Calculated properties

r²SCAN predicts that CaMg2 in contact with ZnO (0001) has an interface energy of -5.63 J/m².